With HSE06, we obtain for Ba5CaO6 (space group C2/m) an average distance d_avg from Ba to the 6 nearest atoms of 2.743 angstrom.